Calculated properties

the study of doping limits (r²SCAN, against HSE06's band edges) predicts that chalcopyrite CuBS2 has a n-type doping limit below the conduction-band bottom of 1.49 eV, a p-type doping limit above the valence-band top of -0.72 eV and a higher doping limit of 1.49 eV.
the study of doping limits (r²SCAN+rVV10, against HSE06's band edges) predicts that monoclinic Ga6Se7 [P21/m, no. 11] has a n-type doping limit below the conduction-band bottom of 1.145 eV.
the study of doping limits (r²SCAN, against HSE06's band edges) predicts that Hg2CdSe3 [Cc] has a n-type doping limit below the conduction-band bottom of -0.971 eV and a p-type doping limit above the valence-band top of 0.01 eV.
the study of doping limits (r²SCAN, against HSE06's band edges) gives triclinic RuP3 [P-1, no. 2] a n-type doping limit below the conduction-band bottom of -0.70 eV and a p-type doping limit above the valence-band top of -0.31 eV.
the study of doping limits (r²SCAN+rVV10, against HSE06's band edges) predicts that tetragonal KInTe2 [I4/mcm, no. 140] has a n-type doping limit below the conduction-band bottom of -0.399 eV.
the study of doping limits (r²SCAN, against HSE06's band edges) gives orthorhombic KBaVO4 [Pnma, no. 62] a n-type doping limit below the conduction-band bottom of 0.25 eV, a p-type doping limit above the valence-band top of 1.68 eV and a lower doping limit of 0.25 eV.
the study of doping limits (r²SCAN, against HSE06's band edges) predicts that TlPO4 [Cmcm] has a n-type doping limit below the conduction-band bottom of -0.75 eV.
the study of doping limits (r²SCAN, against HSE06's band edges) gives otavite (CdCO3) [R-3c] a n-type doping limit below the conduction-band bottom of 0.51 eV and a p-type doping limit above the valence-band top of 0.38 eV.